Computed values

compound & space group & case & functional & isotropic hyperfine parameter a for ¹⁷O [MHz] & A_dip(¹⁷O) (A∥ = A_iso + 2A_dip) [MHz] & ¹⁷O quadrupolar coupling constant CQ [MHz] & N↑ − N↓ in the atom's Voronoi cell [electrons] \\
\hline
monoclinic hafnia & P2_1/c & complex formed by a strontium substitutional on hafnium and a tungsten substitutional on hafnium (Sr_Hf–W_Hf), charge -1, spin 1/2, about C1 symmetry, nucleus: O with 1 W at 1.95 Å and 2 Hf at 2.14 to 2.16 Å, 1.95 Å from the atom with the most spin & PBEsol on HSE06 geometries & 2.91 & -5.18 & -2.59 & 0.041 \\